First-principles data

TcSb [P2₁3], elements: metals; r²SCAN; energy of the cheapest swap of two unlike atoms: 3.38 eV
Cs₇SiAs₇SeS₁₄ [P1]; r²SCAN+rVV10; net magnetic moment: 0.00 μB/atom
TiFeB₆ [Pmn2₁]; r²SCAN; formation energy: -0.45 eV/atom
Y₂Zr₃Ta₂C₆ [R-3m], Heᵢ; r²SCAN; binding energy of one added He atom: -1.42 eV; volume that one added He atom takes up: 3.8 Å³; change of the cell's net moment with one He atom added: 1.31 μB
LiZr4Zn7 [P2/m]; r²SCAN; largest atomic moment: 0.71 μB; magnetisation: 0.26 T; size of the spin polarisation at Fermi level: 9 %; lead of parallel spins over the best other order: 34 meV per magnetic atom
Mg4HgAl2Se8 [P2]; r²SCAN; net magnetic moment: 0.00 μB/atom
CaCd₃Sb₄O₁₄ [R-3m]; r²SCAN+rVV10; density: 6.64 g/cm³; energy above competing phases: 0 meV/atom; cohesive energy: 4.42 eV/atom
chalcopyrite InGaSb₂; HSE06+D3; theoretical band gap: 0.83 eV; vs measured: Ga0.5In0.5Sb (alloy, F-43m): band gap 0.43 eV
SrCaHf₂O₆ [R-3]; r²SCAN, for its lowest face; surface energy: 0.85 J/m²; ionisation energy of the face: 3.73 eV
Y₂GaSbSe [R-3m]; r²SCAN; formation energy: -1.30 eV/atom
Mg₈Ni₅O₁₆ [Pmmm]; HSE; density: 4.38 g/cm³; energy above competing phases: 42 meV/atom
Pb₇Hf₃O₂₀(5 1 0) surface [P2/c]; r²SCAN; ionization energy: 7.28 eV
Na₄LiInO₄ [Pmmn]; r²SCAN; density: 3.27 g/cm³; energy above competing phases: 57 meV/atom; cohesive energy: 3.57 eV/atom
B₅C₂N₅ [P2/c]; r²SCAN; density: 2.17 g/cm³; energy above competing phases: 61 meV/atom; cohesive energy: 6.93 eV/atom
irarsite (IrAsS) [P2₁3]; G0W0 with spin-orbit coupling; theoretical band gap: 2.16 eV
Sn5Se4 [P21/c]; r²SCAN+rVV10; formation energy: -0.33 eV/atom
Ca₂MgTaO₅F [Pc]; r²SCAN, of the electrons alone, at long wavelengths; birefringence: 0.093; refractive index: 1.867
Cd₁₄SnTe₁₆ [Cm]; r²SCAN+rVV10; net magnetic moment: 0.00 μB/atom
Ca₁₁MgGa₈Al₃Si₁₂AsN₃₆ [P1]; r²SCAN; formation energy: -1.21 eV/atom
Si27As4 [I-43m], (100) surface; r²SCAN; work function: 4.80 eV
silicon disulfide [Pn-3m], B_Si; the study of a defect (r²SCAN, against HSE06's band edges); dopant's formation energy in mid-gap: 0.93 eV
Zn₂InAl₃Se₈ [P1]; derived from HSE06, and from the study of doping limits (r²SCAN+rVV10, against HSE06's band edges); span between the two doping limits: 1.26 eV
Lu₂Os₂O₇ [Fd-3m]; r²SCAN; formation energy: -2.33 eV/atom
orthorhombic barium iodide [Pnma]; r²SCAN; formation energy: -2.09 eV/atom; vs measured: formation enthalpy -144.7 kcal/mol, or -2.092 eV/atom (298.15 K)